Simulation summary

Q: What does ωB97M-V/SMD//B3LYP-D4 give for the third transition state in the aqueous cleavage of the Ge-O bond of Ge(OH)3-OSiH3 (a cluster model of SiGe's oxide) by acid hydrolysis with H3O⁺ (3 further explicit waters, etchant at 1 mol/L, associative path; at this point: Ge-O breaks and H transfer)?
A: The Wiberg bond index (WBI) for the Ge-O bond to the departing group is 0.14, the IAO charge on the central Ge atom is 1.77 e and the IAO charge q(O) of the leaving atom is -0.88 e.

Q: What does ωB97M-V/SMD//B3LYP-D4 give for the first transition state in the aqueous cleavage of the Ge-O bond of GeH3-OH by H3PO4 (3 further explicit waters, etchant at 1 mol/L, associative path; at this point: Ge-O forms and 2 H transfers)?
A: The Wiberg bond index (WBI) for the Ge-O bond to the departing group is 0.58, the IAO charge on the central Ge atom is 0.81 e, the IAO charge q(O) of the leaving atom is -0.74 e and the bond order (Wiberg) of the nascent Ge–O bond is 0.08.

Q: What does ωB97M-V/SMD//B3LYP-D4 give for the fourth transition state in the aqueous cleavage of the Ge-O bond of GeF3-OGe(OH)3 (a cluster model of GeO2) by H3PO4 (3 further explicit waters, etchant at 1 mol/L, associative path; at this point: Ge-O breaks)?
A: The Wiberg bond index (WBI) for the Ge-O bond to the departing group is 0.13, the IAO charge on the central Ge atom is 1.83 e and the IAO charge q(O) of the leaving atom is -0.79 e.

Task: estimate the ωB97M-V/SMD//B3LYP-D4 result for the first transition state in the aqueous cleavage of the Ge-O bond of Ge(OH)2F-OSiH3 (a cluster model of SiGe's oxide) by HF with H3O⁺ (3 further explicit waters, etchant at 1 mol/L, its parts already together, associative path; at this point: Ge-F forms and H transfer).
Answer: Wiberg bond index (WBI) for the Ge-O bond to the departing group 0.79, IAO charge on the central Ge atom 1.83 e, IAO charge q(O) of the leaving atom -0.96 e and bond order (Wiberg) of the nascent Ge–F bond 0.14

Q: What does ωB97M-V/SMD//B3LYP-D4 give for the TS2 structure on the Ge–O cleavage pathway of Ge(OGeH$_3$)(OH)$_2$-OGeH$_3$ (a molecular model of GeO$_2$) reacting with HF in water (3 further explicit waters, etchant at 1 mol/L, associative path; at this point: H transfer)?
A: The Wiberg bond index (WBI) for the Ge-O bond to the departing group is 0.52, the IAO charge on the central Ge atom is 1.74 e and the IAO charge q(O) of the leaving atom is -0.87 e.

Task: estimate the ωB97M-V/SMD//B3LYP-D4 result for the second intermediate in the aqueous cleavage of the Ge-O bond of Ge(OH)F2-OGe(OH)3 (a cluster model of GeO2) by OH⁻ (3 further explicit waters, etchant at 1 mol/L, associative path; at this point: adduct).
Answer: Wiberg bond index (WBI) for the Ge-O bond to the departing group 0.78, IAO charge on the central Ge atom 1.83 e and IAO charge q(O) of the leaving atom -0.95 e

Task: estimate the ωB97M-V/SMD//B3LYP-D4 result for the third transition state in the aqueous cleavage of the Ge-O bond of Ge(OH)3-OGe(OH)3 (a cluster model of GeO2) by two HF (3 further explicit waters, etchant at 1 mol/L, its parts already together, associative path; at this point: Ge-O breaks).
Answer: Wiberg bond index (WBI) for the Ge-O bond to the departing group 0.12, IAO charge on the central Ge atom 1.82 e and IAO charge q(O) of the leaving atom -0.85 e

Q: What does ωB97M-V/SMD//B3LYP-D4 give for the third transition state in the aqueous cleavage of the Ge-O bond of Ge(OH)F2-OGe(OH)3 (a cluster model of GeO2) by acid hydrolysis with H3O⁺ (3 further explicit waters, etchant at 1 mol/L, associative path; at this point: H transfer)?
A: The Wiberg bond index (WBI) for the Ge-O bond to the departing group is 0.50, the IAO charge on the central Ge atom is 1.80 e and the IAO charge q(O) of the leaving atom is -0.84 e.

Q: What does ωB97M-V/SMD//B3LYP-D4 give for the GeO$_2$ model cluster Ge(OH)$_3$-OGeH$_3$ at the third transition state of its germanium–oxygen bond cleavage by HF in aqueous medium (3 further explicit waters, etchant at 1 mol/L, associative path; at this point: Ge-O breaks)?
A: The Wiberg bond index (WBI) for the Ge-O bond to the departing group is 0.07, the IAO charge on the central Ge atom is 1.81 e and the IAO charge q(O) of the leaving atom is -0.85 e.

Task: estimate the ωB97M-V/SMD//B3LYP-D4 result for the fourth transition state in the aqueous cleavage of the Ge-O bond of Ge(OH)F2-OGe(OH)3 (a cluster model of GeO2) by water (3 further explicit waters, in pure water, associative path; at this point: H transfer).
Answer: Wiberg bond index (WBI) for the Ge-O bond to the departing group 0.46, IAO charge on the central Ge atom 1.77 e and IAO charge q(O) of the leaving atom -0.84 e

Q: What does ωB97M-V/SMD//B3LYP-D4 give for the second intermediate along the pathway by which H$_3$PO$_4$ breaks the Ge–O bond of GeF$_3$-OGe(OH)$_3$ (a cluster representing GeO$_2$) in water (3 further explicit waters, etchant at 1 mol/L, associative path; at this point: adduct)?
A: The Wiberg bond index (WBI) for the Ge-O bond to the departing group is 0.64, the IAO charge on the central Ge atom is 1.82 e and the IAO charge q(O) of the leaving atom is -0.94 e.

Q: What does ωB97M-V/SMD//B3LYP-D4 give for the fourth transition state in the aqueous cleavage of the Ge-O bond of GeF3-OGe(OH)3 (a cluster model of GeO2) by H2O2 (keeping its O-O bond) (3 further explicit waters, etchant at 1 mol/L, associative path; at this point: H transfer)?
A: The Wiberg bond index (WBI) for the Ge-O bond to the departing group is 0.52, the IAO charge on the central Ge atom is 1.79 e and the IAO charge q(O) of the leaving atom is -0.86 e.